Computed values

At the r2SCAN+rVV10 level, an isolated slab with 8 metal-atom layers built from bulk ferroelectric Pca21 ZrO2 in the (110) orientation (polar direction c, surface excess of 1 O per 37 Å² on each side, as peroxo species) (remark: not checked against measurements) shows a surface energy (mean of both faces, relative to the crystal and free O2 at 0 K) of 1.85 J/m², an energy with respect to the bulk monoclinic (P21/c) phase and isolated O2 at 0 K of 570.8 meV per cation, an energy of the parent bulk crystal relative to the bulk monoclinic (P21/c) phase of 34.8 meV per cation, a surface peroxide formation energy E_f per extra O atom (bare slab reference, O2 reservoir, negative if favorable) of -0.085 eV, an absolute difference in E_vac between the top and bottom surfaces of 0.01 eV and an ionization energy shift with respect to the bare film (referenced to the bulk band edge, average of both faces) of 0.52 eV.

According to one-shot HSE06 on r2SCAN+rVV10 orbitals and geometries, an isolated slab with 6 metal-atom layers built from bulk ferroelectric Pca21 HfO2 in the (100) orientation (c-axis polarization, 1 H2O added to each side of the slab, in-plane cell area 25 Å²) (remark: the same calculation in r2SCAN+rVV10 missed its lab check) has a surface energy (mean of both faces, relative to the crystal and free H2O at 0 K) of 0.42 J/m² and an adsorption energy per H2O relative to the bare film (negative if favorable) of -1.748 eV.

According to one-shot HSE06 on r2SCAN+rVV10 orbitals and geometries, a vacuum-separated Hf0.5Zr0.5O2 (110) slab containing 6 cation planes and constructed from the tetragonal structure (space group P42/nmc) (indexed using lattice parameters 3.6, 3.6 and 5.2 Å, alternating planes of hafnium and zirconium, uptake of 1 HCl per 26 Å² cell on each face) (remark: not checked against measurements; it may have no barrier to the lower form; only metastable) has a surface energy (mean of both faces, relative to the crystal and free HCl at 0 K) of 0.83 J/m², an energy with respect to the bulk monoclinic (P21/c) phase and isolated HCl at 0 K of 351.6 meV per cation and an adsorption energy per HCl relative to the bare film (negative if favorable) of -1.613 eV.